Relaxed structures from a DFT study of interstitial Au in Al7BN8 (Cm)

They can include metastable forms and reference structures, such as a clean host or a free molecule. Learned potentials proposed many of the starting structures, and made any amorphous part.

A periodic cell (Al42AuB6N48, charge +3), relaxed in DD-RSH-CAM with forces of up to 0.21 eV/Å left:
97
Lattice="9.7657 0 0.0055 4.8829 -9.1373 0.0027 -0.0177 0 -10.5579" pbc="T T T"
Al 4.986 -6.091 -10.554
N 12.878 -6.095 -10.518
Al 4.837 -3.037 -10.546
N 8.015 -3.043 -10.54
Al 9.885 -3.029 -10.546
Al 7.366 -4.621 -9.886
Al 7.372 -7.678 -9.783
N 5.537 -7.65 -9.732
N 10.377 -7.601 -9.657
Al 12.267 -7.623 -9.709
N 10.309 -4.603 -9.655
Al 12.17 -4.631 -9.681
N 5.485 -4.537 -9.678
N 5.491 -1.554 -9.625
Al 7.357 -1.582 -9.629
Al 2.474 -1.498 -9.639
N 10.35 -1.498 -9.606
N 7.683 -4.765 -8.059
Al 9.675 -7.744 -7.976
N 13.087 -7.553 -7.961
Al 9.563 -4.524 -7.971
N 7.751 -7.92 -7.864
Al 5.277 -7.773 -7.941
Al 5.83 -4.482 -7.875
Al 4.934 -1.491 -7.876
N 2.901 -4.927 -7.75
Al 9.841 -1.579 -7.838
N 3.031 -1.486 -7.782
N 7.912 -1.605 -7.712
B 3.739 -6.135 -7.584
N 5.136 -6.058 -7.082
N 9.737 -6.127 -7.051
N 10.457 -9.089 -7.049
Al 12.313 -9.031 -6.989
Al 7.778 -6.264 -7.028
Al 2.465 -3.121 -6.968
N 10.366 -3.148 -7.029
N 0.849 -0.114 -6.964
B 2.439 -0.117 -6.995
N 5.779 -2.891 -6.916
B 7.242 -2.561 -6.728
Au 11.604 -6.161 -6.289
N 7.891 -9.133 -5.427
N 7.856 -2.928 -5.391
Al 9.784 -9.093 -5.332
Al 9.763 -3.005 -5.282
N 12.884 -9.078 -5.243
N 7.708 -6.06 -5.214
Al 4.993 -6.048 -5.168
N 3.079 -3.061 -5.248
Al 4.942 -2.982 -5.214
Al 0.11 -0.011 -5.24
Al 9.512 -5.99 -5.08
N 12.95 -6.036 -4.818
N 10.459 -7.494 -4.516
Al 7.305 -7.645 -4.35
Al 2.497 -1.534 -4.365
N 10.388 -1.541 -4.357
N 5.479 -1.421 -4.356
N 5.474 -7.623 -4.337
N 5.478 -4.484 -4.325
Al 7.295 -4.492 -4.327
N 10.298 -4.509 -4.331
Al 7.359 -1.404 -4.304
Al 12.363 -7.675 -4.177
Al 2.467 -4.441 -4.178
Al 9.86 -7.584 -2.57
N 7.96 -7.52 -2.588
Al 4.946 -1.514 -2.573
Al 9.863 -1.508 -2.576
Al 4.98 -7.636 -2.54
N 7.905 -4.672 -2.526
Al 4.949 -4.513 -2.543
Al 9.81 -4.544 -2.528
N 3.042 -1.665 -2.527
N 7.94 -1.373 -2.51
N 12.825 -7.785 -2.397
N 3.031 -4.376 -2.408
N 10.611 -9.114 -1.763
N 5.709 -6.074 -1.761
B 7.345 -6.078 -1.77
N 10.447 -6.075 -1.746
Al 12.279 -6.078 -1.685
B 2.455 -3.05 -1.686
N 5.544 -3.007 -1.696
Al 7.377 -2.997 -1.699
N 10.597 -3.031 -1.722
N 0.691 -0.011 -1.718
Al 2.524 -0.03 -1.726
B 7.37 -0.001 -1.684
N 7.892 -6.147 -0.264
N 2.958 -3.053 -0.064
N 7.866 -0.045 -0.111
Al 9.777 -6.112 -0.039
N 3.174 -0.046 -0.008
Al 5.042 -0.026 -0.012
Al 9.767 -0.026 -0.018

A periodic cell (Al42AuB6N48, charge +2, net moment 1 μB), relaxed in DD-RSH-CAM with forces of up to 0.23 eV/Å left:
97
Lattice="9.7657 0 0.0055 4.8829 -9.1373 0.0027 -0.0177 0 -10.5579" pbc="T T T"
Al 9.894 -9.117 -10.538
Al 5.011 -6.133 -10.541
Al 4.913 -3.056 -10.545
N 8.036 -3.056 -10.477
Al 7.369 -4.73 -9.818
Al 7.371 -1.383 -9.818
Al 2.555 -4.594 -9.707
N 10.473 -4.614 -9.717
Al 2.557 -1.518 -9.707
N 10.475 -1.498 -9.717
N 5.511 -7.657 -9.617
Al 7.394 -7.696 -9.639
N 10.394 -7.592 -9.615
Al 12.277 -7.553 -9.636
N 5.51 -4.57 -9.615
N 5.512 -1.542 -9.615
N 8.165 -5.073 -8.148
N 8.167 -1.04 -8.146
Al 10.024 -4.763 -7.958
Au 8.026 -3.055 -7.97
Al 10.026 -1.35 -7.958
Al 4.917 -4.642 -7.856
Al 4.918 -1.47 -7.856
N 7.945 -7.868 -7.776
Al 9.847 -7.657 -7.846
Al 4.964 -7.593 -7.848
N 12.827 -7.382 -7.774
N 3.017 -4.667 -7.811
N 3.019 -1.446 -7.812
N 10.284 -3.058 -7.057
N 5.775 -9.088 -6.977
B 7.369 -9.128 -6.97
Al 12.279 -8.993 -6.983
Al 7.396 -6.257 -6.986
N 10.658 -6.161 -6.973
N 5.566 -6.085 -6.976
B 12.25 -6.121 -6.967
Al 2.469 -3.056 -7.004
N 5.566 -0.026 -6.976
N 5.609 -3.054 -6.819
B 6.894 -3.056 -6.251
N 12.761 -6.086 -5.389
N 2.995 -0.027 -5.395
Al 5 -9.136 -5.255
Al 4.88 -6.104 -5.263
N 8 -6.099 -5.255
Al 9.882 -6.114 -5.252
Al 9.754 -3.057 -5.255
Al 4.88 -0.009 -5.262
N 8 -0.013 -5.254
N 3.004 -3.056 -5.245
N 7.766 -3.056 -5.163
Al 4.815 -3.056 -5.048
N 10.382 -7.651 -4.359
N 5.499 -7.599 -4.362
Al 7.376 -7.617 -4.374
Al 12.258 -7.633 -4.371
N 10.335 -4.556 -4.366
N 10.335 -1.556 -4.367
Al 2.446 -1.543 -4.35
Al 2.446 -4.57 -4.35
N 5.459 -4.61 -4.308
N 5.459 -1.502 -4.307
Al 7.327 -4.719 -4.23
Al 7.327 -1.393 -4.23
N 12.81 -7.738 -2.552
Al 4.963 -7.637 -2.589
Al 9.846 -7.614 -2.586
N 7.928 -7.512 -2.555
Al 9.851 -4.598 -2.568
Al 9.851 -1.515 -2.568
N 7.936 -4.725 -2.469
Al 4.946 -4.583 -2.523
N 3.036 -4.441 -2.526
N 3.035 -1.671 -2.527
Al 4.946 -1.529 -2.522
N 7.936 -1.387 -2.469
N 10.608 -3.056 -1.757
N 10.607 -9.129 -1.727
B 12.248 -9.07 -1.723
B 7.365 -6.179 -1.726
N 5.723 -6.12 -1.73
N 10.45 -6.111 -1.736
Al 12.281 -6.102 -1.708
B 2.477 -3.056 -1.744
N 5.572 -3.055 -1.7
Al 7.402 -3.056 -1.7
N 0.685 -0.001 -1.741
Al 2.515 -0.01 -1.714
N 12.779 -9.048 -0.225
N 7.896 -6.202 -0.228
N 3.049 -3.056 -0.158
Al 4.921 -9.131 -0.028
Al 9.803 -6.119 -0.025
N 12.943 -6.098 0.007
Al 9.981 -3.056 0.004
N 3.178 -0.013 0.001

A periodic cell (Al42AuB6N48, charge +1), relaxed in DD-RSH-CAM with forces of up to 0.15 eV/Å left:
97
Lattice="9.7657 0 0.0055 4.8829 -9.1373 0.0027 -0.0177 0 -10.5579" pbc="T T T"
N 3.155 -0.013 -10.551
Al 9.892 -9.121 -10.531
Al 5.009 -6.129 -10.534
N 12.92 -6.099 -10.546
Al 4.912 -3.056 -10.544
N 8.045 -3.056 -10.54
Al 7.373 -4.713 -9.834
Al 7.374 -1.4 -9.832
Al 2.554 -4.593 -9.686
N 10.471 -4.606 -9.706
Al 2.555 -1.518 -9.686
N 10.471 -1.506 -9.706
N 5.51 -7.656 -9.618
Al 7.394 -7.689 -9.637
N 10.393 -7.593 -9.615
Al 12.277 -7.56 -9.634
N 5.51 -4.568 -9.617
N 5.51 -1.544 -9.616
N 8.155 -5.077 -8.161
N 8.156 -1.039 -8.158
Au 7.92 -3.058 -8.017
Al 10.004 -4.703 -7.932
Al 10.005 -1.411 -7.932
N 7.944 -7.872 -7.776
Al 4.964 -7.602 -7.847
Al 9.847 -7.648 -7.844
N 12.825 -7.379 -7.773
N 3.036 -4.669 -7.802
Al 4.932 -4.622 -7.838
Al 4.932 -1.49 -7.838
N 3.036 -1.443 -7.802
N 5.77 -9.105 -6.985
Al 12.281 -8.997 -6.994
Al 7.398 -6.254 -6.998
N 5.567 -6.091 -6.975
N 10.653 -6.144 -6.981
B 12.251 -6.106 -6.978
Al 2.481 -3.057 -6.972
N 10.38 -3.057 -7.026
B 2.487 -0.006 -6.984
N 5.567 -0.02 -6.975
N 5.553 -3.054 -6.772
B 6.918 -3.055 -6.323
N 12.76 -6.084 -5.386
N 2.994 -0.03 -5.392
Al 4.88 -6.103 -5.261
N 8.002 -6.101 -5.262
Al 9.885 -6.108 -5.258
Al 9.76 -3.057 -5.278
Al 0.12 -0.004 -5.263
Al 4.88 -0.01 -5.261
N 8.002 -0.011 -5.262
N 3.021 -3.056 -5.213
N 7.758 -3.057 -5.171
Al 4.83 -3.056 -5.045
N 5.501 -7.603 -4.363
Al 7.379 -7.617 -4.378
N 10.384 -7.646 -4.36
Al 12.261 -7.633 -4.375
N 10.336 -4.557 -4.36
N 10.336 -1.555 -4.361
Al 7.331 -4.703 -4.251
Al 2.449 -4.566 -4.343
N 5.461 -4.619 -4.299
Al 2.448 -1.547 -4.343
N 5.461 -1.493 -4.298
Al 7.331 -1.41 -4.251
N 12.811 -7.734 -2.554
Al 4.963 -7.637 -2.588
Al 9.846 -7.613 -2.585
N 7.929 -7.517 -2.557
Al 9.849 -4.599 -2.569
Al 9.849 -1.514 -2.569
N 7.933 -4.736 -2.485
Al 4.948 -4.586 -2.523
N 3.038 -4.445 -2.516
N 3.038 -1.667 -2.516
Al 4.948 -1.527 -2.523
N 7.934 -1.377 -2.486
N 10.612 -3.056 -1.757
N 10.603 -9.127 -1.723
B 12.249 -9.079 -1.731
B 7.367 -6.169 -1.734
N 5.72 -6.122 -1.726
N 10.448 -6.111 -1.728
Al 12.279 -6.102 -1.704
B 2.478 -3.055 -1.735
N 5.571 -3.056 -1.703
Al 7.407 -3.056 -1.718
N 0.682 -0.001 -1.733
Al 2.514 -0.01 -1.709
N 12.778 -9.051 -0.231
N 7.896 -6.199 -0.235
N 3.048 -3.056 -0.151
Al 9.802 -6.111 -0.011
Al 9.971 -3.056 -0.001
Al 0.036 -0.002 -0.017

A periodic cell (Al42AuB6N48, net moment 1 μB), relaxed in DD-RSH-CAM with forces of up to 0.12 eV/Å left:
97
Lattice="9.7657 0 0.0055 4.8829 -9.1373 0.0027 -0.0177 0 -10.5579" pbc="T T T"
Al 0.004 -0.013 -10.55
Al 9.909 -9.122 -10.526
Al 5.024 -6.131 -10.526
N 12.932 -6.11 -10.542
Al 4.93 -3.058 -10.54
N 3.169 -0.006 -10.548
Al 7.393 -4.693 -9.818
Al 7.394 -1.415 -9.823
Al 2.572 -4.597 -9.685
N 10.499 -4.602 -9.722
Al 2.578 -1.52 -9.687
N 10.509 -1.517 -9.726
N 5.519 -7.659 -9.614
Al 7.406 -7.677 -9.628
N 10.404 -7.594 -9.613
Al 12.292 -7.58 -9.624
N 5.517 -4.568 -9.608
N 5.518 -1.546 -9.61
N 8.269 -0.875 -8.279
N 8.237 -5.181 -8.241
Al 10.013 -4.702 -7.95
Au 7.948 -3.042 -7.96
Al 10.023 -1.403 -7.955
N 7.949 -7.893 -7.764
Al 4.957 -7.62 -7.846
Al 9.849 -7.638 -7.843
N 12.822 -7.348 -7.756
N 3.035 -4.661 -7.799
Al 4.936 -4.609 -7.821
Al 4.942 -1.513 -7.822
N 3.039 -1.448 -7.798
N 5.786 -9.112 -6.975
Al 12.301 -9.005 -7.025
Al 7.412 -6.249 -7.022
N 5.575 -6.097 -6.981
N 10.66 -6.135 -6.974
B 12.251 -6.096 -6.974
Al 2.481 -3.055 -6.959
N 10.376 -3.054 -7.022
B 2.492 -0.013 -6.98
N 5.579 -0.023 -6.982
N 5.459 -3.064 -6.733
B 6.862 -3.012 -6.327
N 12.759 -6.077 -5.378
N 2.998 -0.036 -5.384
Al 4.88 -6.104 -5.266
N 7.993 -6.098 -5.271
Al 9.876 -6.105 -5.262
Al 9.717 -3.055 -5.279
Al 0.115 -0.009 -5.267
Al 4.883 -0.013 -5.267
N 7.997 -0.016 -5.275
N 2.991 -3.057 -5.188
N 7.711 -3.06 -5.126
Al 4.802 -3.063 -5.022
N 5.498 -7.608 -4.363
Al 7.377 -7.618 -4.386
N 10.38 -7.644 -4.364
Al 12.26 -7.634 -4.388
N 10.32 -4.557 -4.357
N 10.323 -1.555 -4.356
Al 7.315 -4.696 -4.256
N 5.443 -4.63 -4.287
Al 12.196 -4.568 -4.327
Al 2.433 -1.545 -4.334
N 5.446 -1.49 -4.291
Al 7.32 -1.417 -4.256
N 12.805 -7.73 -2.567
Al 4.957 -7.64 -2.586
Al 9.84 -7.614 -2.587
N 7.923 -7.522 -2.564
Al 9.837 -4.603 -2.565
Al 9.84 -1.512 -2.563
N 7.924 -4.747 -2.49
Al 4.938 -4.592 -2.516
N 3.029 -4.449 -2.507
N 3.029 -1.666 -2.507
Al 4.939 -1.524 -2.519
N 7.926 -1.37 -2.494
N 10.609 -3.058 -1.759
N 10.596 -9.127 -1.728
B 12.247 -9.084 -1.74
B 7.366 -6.166 -1.736
N 5.714 -6.125 -1.725
N 10.441 -6.115 -1.722
Al 12.274 -6.11 -1.695
B 2.476 -3.058 -1.729
N 5.567 -3.057 -1.708
Al 7.404 -3.057 -1.735
N 0.674 0 -1.723
Al 2.508 -0.007 -1.699
N 12.766 -9.058 -0.26
N 7.887 -6.192 -0.25
N 3.069 -3.059 -0.153
Al 9.793 -6.106 0.006
N 8.065 -3.055 -0.014
Al 9.97 -3.058 0.002

A periodic cell (Al42AuB6N48, charge -1), relaxed in DD-RSH-CAM with forces of up to 0.13 eV/Å left:
97
Lattice="9.7657 0 0.0055 4.8829 -9.1373 0.0027 -0.0177 0 -10.5579" pbc="T T T"
Al 9.71 -6.097 -10.53
N 12.815 -6.115 -10.47
N 7.793 -5.936 -10.515
Al 9.824 -3.074 -10.504
Al 4.822 -3.042 -10.532
N 7.949 -3.009 -10.476
Al -0.005 -0.013 -10.549
Al 4.993 -0.02 -10.531
Al 4.909 -6.053 -10.45
Al 7.337 -7.634 -9.694
Al 2.46 -1.546 -9.665
N 5.461 -7.631 -9.646
N 10.329 -7.609 -9.62
Al 12.213 -7.608 -9.602
N 10.325 -4.609 -9.594
Al 12.2 -4.626 -9.58
N 5.432 -4.516 -9.564
N 5.465 -1.546 -9.602
Al 7.34 -1.532 -9.589
N 10.349 -1.524 -9.634
Al 7.308 -4.448 -9.518
N 7.887 -7.74 -7.876
Al 4.93 -7.623 -7.858
Al 9.799 -1.563 -7.856
N 3.006 -1.455 -7.873
Al 9.803 -7.659 -7.834
N 12.776 -7.504 -7.767
N 3 -4.721 -7.752
Al 4.912 -4.585 -7.799
Al 9.813 -4.57 -7.814
N 7.889 -1.665 -7.757
Al 4.927 -1.521 -7.825
N 7.896 -4.414 -7.718
B 2.425 -0.077 -7.113
N 0.773 -0.03 -7.069
N 5.534 -6.114 -6.983
Al 7.373 -6.11 -6.992
N 10.57 -6.106 -6.998
B 12.21 -6.097 -6.971
N 5.685 -3.061 -6.973
N 10.407 -3.055 -6.965
B 7.323 -3.063 -6.936
Al 2.48 -3.046 -6.947
N 5.506 -0.019 -6.949
Al 7.342 -0.018 -6.939
N 2.922 -0.099 -5.702
N 12.772 -6.083 -5.396
N 7.861 -3.078 -5.356
Al 4.894 -6.106 -5.26
Al 0.135 -0.062 -5.277
N 8.011 -6.159 -5.245
Al 9.905 -6.126 -5.241
Al 5.002 -3.071 -5.224
Al 9.761 -3.062 -5.241
N 3.123 -3.048 -5.221
Al 4.795 -0.033 -5.18
N 8.04 -0.047 -5.245
Al 7.377 -7.815 -4.619
Al 12.363 -7.656 -4.392
N 5.499 -7.639 -4.369
N 10.527 -7.647 -4.432
N 5.477 -4.621 -4.312
Al 7.356 -4.636 -4.314
N 10.34 -4.576 -4.324
Al 2.466 -4.547 -4.342
N 5.521 -1.553 -4.346
N 10.408 -1.568 -4.331
Al 2.56 -1.496 -4.294
Al 7.374 -1.514 -4.331
N 8.454 -9.028 -3.344
Al 10.139 -7.818 -2.672
Al 9.847 -1.568 -2.563
Al 4.819 -1.475 -2.612
N 12.834 -7.757 -2.495
Al 5.014 -7.611 -2.544
N 2.968 -4.56 -2.497
Al 9.787 -4.628 -2.538
Al 4.862 -4.482 -2.545
N 7.954 -1.36 -2.484
Au 7.841 -7.217 -2.351
N 7.861 -4.486 -2.445
N 2.937 -2.03 -2.422
Al 2.506 -0.383 -1.757
N 10.388 -6.187 -1.712
Al 12.252 -6.154 -1.657
B 2.4 -3.215 -1.692
N 10.524 -3.139 -1.681
N 5.483 -2.98 -1.691
N 5.826 -0.088 -1.671
B 7.395 -0.056 -1.673
N 0.684 -0.044 -1.714
N 5.562 -5.928 -1.617
Al 7.315 -2.907 -1.645
B 7.153 -5.637 -1.461
N 2.946 -3.13 -0.064
N 7.896 -0.005 -0.07
N 3.124 -0.042 -0.029

A periodic cell (Al42AuB6N48, charge -2, net moment 1 μB), relaxed in DD-RSH-CAM:
97
Lattice="9.7657 0 0.0055 4.8829 -9.1373 0.0027 -0.0177 0 -10.5579" pbc="T T T"
Al 9.875 -9.136 -10.534
Al 9.699 -6.085 -10.545
Al 9.884 -3.05 -10.532
Al 4.874 -3.046 -10.545
N 8.015 -3.011 -10.523
N 7.762 -6.055 -10.384
N 12.757 -6.098 -10.444
Al 4.823 -6.087 -10.349
Al 2.493 -1.52 -9.681
Al 7.376 -1.52 -9.654
N 5.447 -7.656 -9.589
Al 7.325 -7.686 -9.609
N 10.326 -7.596 -9.622
Al 12.2 -7.602 -9.586
Al 2.438 -4.587 -9.594
N 10.337 -4.59 -9.614
N 5.428 -4.52 -9.558
Al 7.316 -4.453 -9.581
N 5.492 -1.536 -9.63
N 10.386 -1.506 -9.634
Al 9.828 -1.558 -7.855
Al 4.949 -1.524 -7.853
N 3.03 -1.443 -7.865
N 7.91 -7.79 -7.815
Al 9.825 -7.658 -7.837
Al 4.945 -7.637 -7.813
N 12.796 -7.503 -7.756
N 3.021 -4.716 -7.763
Al 4.93 -4.573 -7.795
Al 9.827 -4.551 -7.831
N 7.912 -4.409 -7.792
N 7.915 -1.634 -7.835
B 2.473 -0.082 -7.057
N 5.564 -6.106 -6.987
Al 7.403 -6.095 -7.03
N 10.605 -6.109 -7.034
B 12.245 -6.109 -6.987
Al 2.497 -3.052 -6.954
N 5.692 -3.044 -7.008
B 7.356 -3.035 -7.012
N 10.425 -3.048 -6.961
N 0.813 -0.037 -7.025
N 5.543 -0.026 -6.975
Al 7.38 -0.037 -6.941
N 7.846 -3.034 -5.558
N 2.982 -0.115 -5.611
N 12.844 -6.11 -5.416
Al 4.956 -6.107 -5.252
N 8.071 -6.136 -5.311
Al 9.968 -6.121 -5.275
N 3.192 -3.055 -5.25
Al 0.153 -0.064 -5.251
Al 5.067 -3.054 -5.232
Al 9.733 -3.087 -5.206
N 8.063 -0.071 -5.234
Al 4.88 -0.023 -5.219
Al 7.411 -7.769 -4.587
N 10.558 -7.647 -4.453
Al 12.388 -7.666 -4.387
N 5.528 -7.636 -4.351
Al 2.578 -4.569 -4.385
Al 7.447 -4.55 -4.423
N 10.514 -4.598 -4.429
N 5.546 -4.613 -4.304
Al 2.549 -1.562 -4.333
Al 7.45 -1.587 -4.281
N 10.425 -1.575 -4.33
N 5.549 -1.526 -4.326
N 8.407 -8.592 -3.177
N 8.354 -3.666 -3.107
Al 10.081 -7.766 -2.687
Al 9.929 -4.484 -2.668
Al 9.799 -1.591 -2.567
Al 4.936 -1.491 -2.573
N 12.83 -7.689 -2.507
Al 4.989 -7.614 -2.527
Au 7.866 -6.619 -2.48
N 3.033 -4.492 -2.513
Al 4.933 -4.525 -2.521
N 3.044 -1.875 -2.467
N 7.928 -1.229 -2.41
Al 2.542 -0.211 -1.791
N 10.388 -6.103 -1.737
Al 12.269 -6.091 -1.666
B 2.482 -3.103 -1.715
N 10.667 -3.065 -1.681
N 5.551 -3.005 -1.704
Al 7.405 -2.976 -1.721
N 0.705 -0.023 -1.727
N 5.805 -0.024 -1.669
B 7.389 -0.005 -1.668
N 5.415 -6.029 -1.497
B 6.889 -5.622 -1.115
N 12.786 -9.098 -0.065
N 3.009 -3.088 -0.081
Al 0.023 -0.005 -0.002
N 3.129 -0.005 -0.032

A periodic cell (Al42AuB6N48, charge -3), relaxed in DD-RSH-CAM with forces of up to 0.17 eV/Å left:
97
Lattice="9.7657 0 0.0055 4.8829 -9.1373 0.0027 -0.0177 0 -10.5579" pbc="T T T"
Al 4.866 -3.038 -10.552
Al 9.883 -9.133 -10.536
Al 9.722 -6.083 -10.535
N 8.052 -2.972 -10.491
Al 9.897 -3.042 -10.521
Al 4.857 -6.078 -10.39
N 7.826 -6.076 -10.374
N 12.778 -6.097 -10.445
Al 7.32 -4.46 -9.66
Al 2.501 -1.52 -9.672
Al 7.381 -1.512 -9.655
Al 7.342 -7.682 -9.626
N 5.459 -7.648 -9.601
N 10.346 -7.601 -9.615
Al 12.217 -7.599 -9.586
Al 2.457 -4.589 -9.59
N 10.362 -4.585 -9.607
N 5.423 -4.517 -9.565
N 5.494 -1.532 -9.626
N 10.401 -1.495 -9.624
Al 9.826 -1.555 -7.852
Al 4.953 -1.52 -7.851
N 3.035 -1.442 -7.857
N 7.912 -7.793 -7.822
Al 9.827 -7.656 -7.838
Al 4.951 -7.632 -7.822
N 12.801 -7.5 -7.752
N 3.027 -4.714 -7.754
Al 4.938 -4.572 -7.804
Al 9.816 -4.546 -7.838
N 7.901 -4.404 -7.818
N 7.915 -1.623 -7.829
B 2.474 -0.071 -7.055
N 5.568 -6.104 -6.989
Al 7.408 -6.088 -7.047
N 10.607 -6.105 -7.035
B 12.25 -6.105 -6.984
N 5.687 -3.042 -7.012
B 7.356 -3.038 -7.022
N 10.42 -3.048 -6.956
N 0.81 -0.032 -7.026
N 5.544 -0.021 -6.971
Al 2.494 -3.049 -6.946
Al 7.382 -0.037 -6.929
N 7.84 -3.04 -5.571
N 2.977 -0.099 -5.615
N 12.844 -6.11 -5.412
Al 4.959 -6.107 -5.252
N 8.07 -6.131 -5.324
Al 9.963 -6.118 -5.279
Al 9.72 -3.088 -5.191
N 3.191 -3.044 -5.244
Al 5.069 -3.05 -5.233
Al 0.151 -0.063 -5.246
N 8.058 -0.079 -5.221
Al 4.872 -0.019 -5.213
Al 7.425 -7.752 -4.563
Al 12.382 -7.671 -4.38
N 5.534 -7.635 -4.355
N 10.547 -7.639 -4.447
Al 2.577 -4.562 -4.384
Al 7.451 -4.555 -4.429
N 10.517 -4.602 -4.433
N 5.547 -4.609 -4.306
N 10.417 -1.573 -4.324
Al 2.544 -1.541 -4.318
N 5.542 -1.522 -4.332
Al 7.444 -1.61 -4.24
N 8.414 -8.668 -3.188
N 8.375 -3.64 -3.144
Al 10.059 -7.747 -2.681
Al 9.925 -4.495 -2.669
Al 9.753 -1.617 -2.559
Al 4.914 -1.458 -2.58
N 12.832 -7.686 -2.517
Al 4.986 -7.615 -2.53
N 3.022 -4.489 -2.518
Al 4.925 -4.503 -2.515
N 3.019 -1.894 -2.465
Au 7.818 -6.726 -2.378
N 7.907 -1.246 -2.4
Al 2.524 -0.243 -1.787
N 10.403 -6.097 -1.732
Al 12.283 -6.092 -1.668
Al 7.353 -3.22 -1.658
B 2.469 -3.112 -1.725
N 10.658 -3.076 -1.676
N 5.5 -2.958 -1.712
N 0.692 -0.037 -1.729
N 5.801 -0.005 -1.669
B 7.38 -0.03 -1.673
N 5.403 -6.021 -1.55
B 6.928 -5.426 -1.188
N 12.789 -9.091 -0.057
N 3.002 -3.087 -0.068
Al 0.024 -0.005 -0.004
N 3.136 -0.017 -0.035

A periodic cell (Al42AuB6N48, charge -4, net moment 1 μB), relaxed in DD-RSH-CAM with forces of up to 0.16 eV/Å left:
97
Lattice="9.7657 0 0.0055 4.8829 -9.1373 0.0027 -0.0177 0 -10.5579" pbc="T T T"
Al 4.86 -3.032 -10.553
Al 9.882 -9.129 -10.53
Al 9.706 -6.083 -10.494
N 8.047 -2.963 -10.502
Al 9.895 -3.047 -10.515
Al 4.855 -6.08 -10.386
N 7.799 -6.072 -10.374
N 12.777 -6.098 -10.435
Al 7.312 -4.443 -9.651
Al 2.493 -1.527 -9.666
N 5.455 -7.655 -9.613
Al 7.335 -7.697 -9.621
N 10.351 -7.608 -9.612
Al 12.219 -7.599 -9.566
Al 2.46 -4.59 -9.57
N 10.368 -4.579 -9.604
N 5.418 -4.511 -9.576
N 5.486 -1.53 -9.625
Al 7.373 -1.506 -9.65
N 10.393 -1.498 -9.623
N 3.019 -1.491 -7.856
N 7.836 -7.931 -7.823
Al 4.991 -7.64 -7.818
Al 9.754 -7.548 -7.839
Al 9.747 -4.654 -7.84
Al 4.981 -4.564 -7.799
N 7.827 -4.276 -7.816
N 7.898 -1.577 -7.83
Al 9.805 -1.586 -7.846
Al 4.931 -1.487 -7.845
N 12.848 -7.497 -7.748
N 3.074 -4.719 -7.748
Al 7.509 -6.087 -7.135
B 2.449 -0.105 -7.068
N 10.404 -9.104 -6.983
N 5.629 -6.104 -7.001
N 10.739 -6.106 -6.99
B 12.302 -6.104 -6.965
Al 2.479 -3.087 -6.951
N 10.398 -3.101 -6.972
N 5.662 -3.003 -7.002
B 7.33 -2.997 -7.031
N 0.784 -0.07 -7.017
Al 12.249 -9.133 -6.934
N 7.834 -3.012 -5.564
N 2.969 -0.123 -5.612
N 12.9 -6.108 -5.384
Al 5.006 -6.107 -5.264
N 8.096 -6.13 -5.345
Al 9.995 -6.118 -5.286
N 3.181 -3.054 -5.241
Al 9.722 -3.097 -5.206
Al 5.058 -3.04 -5.233
Al 0.142 -0.07 -5.248
N 8.048 -0.065 -5.221
Al 4.871 -0.006 -5.227
Al 7.438 -7.754 -4.586
Al 7.464 -4.548 -4.451
Al 12.394 -7.659 -4.372
N 5.549 -7.643 -4.358
N 10.558 -7.636 -4.432
Al 2.59 -4.571 -4.375
N 10.529 -4.603 -4.42
N 5.561 -4.6 -4.308
Al 2.538 -1.55 -4.327
Al 7.435 -1.592 -4.253
N 10.41 -1.582 -4.326
N 5.534 -1.51 -4.335
N 8.419 -8.663 -3.189
N 8.38 -3.656 -3.138
Al 10.059 -7.742 -2.673
Al 9.93 -4.502 -2.661
Al 9.746 -1.63 -2.564
Al 4.907 -1.448 -2.585
N 12.837 -7.683 -2.51
Al 4.99 -7.617 -2.533
N 3.025 -4.492 -2.509
Al 4.932 -4.504 -2.516
N 3.014 -1.894 -2.469
Au 7.813 -6.722 -2.389
N 7.902 -1.247 -2.408
Al 2.522 -0.241 -1.795
N 10.397 -6.099 -1.711
Al 12.279 -6.093 -1.653
Al 7.349 -3.226 -1.664
B 2.469 -3.113 -1.719
N 10.657 -3.078 -1.673
N 5.495 -2.951 -1.716
N 0.688 -0.044 -1.734
N 5.8 -0.005 -1.667
B 7.379 -0.032 -1.669
N 5.395 -6.024 -1.55
B 6.918 -5.431 -1.189
N 12.786 -9.091 -0.062
N 2.999 -3.088 -0.072
Al 0.018 -0.011 -0.005
N 3.133 -0.025 -0.044
